{"formula": "ScGaN2", "sg": "P3m1", "case": "-2% biaxial strain in the (0001) plane", "xc": "MACE-MPA-0 (machine-learned potential)", "strain energy [meV/atom]": 6.492, "direction-averaged in-plane stress σ_ip (positive for tension) [GPa]": -4.219}
{"formula": "hexagonal InN", "case": "+3.6% uniaxial strain along [11-20], other dimensions held", "xc": "PBEsol", "strain energy [meV/atom]": 12.23, "uniaxial stress (tension positive) [GPa]": 7.305}
{"formula": "AlBP₂", "sg": "P3m1, No. 156", "case": "+1% biaxial strain in the (11-20) plane", "xc": "PET-OMat-S (machine-learned potential)", "strain energy [meV/atom]": 2.619, "direction-averaged in-plane stress σ_ip (positive for tension) [GPa]": 2.573}
{"formula": "marcasite FeS₂", "case": "+1.5% uniaxial strain along [001]", "xc": "PBEsol", "strain energy [meV/atom]": 2.487, "uniaxial stress (tension positive) [GPa]": 4.210}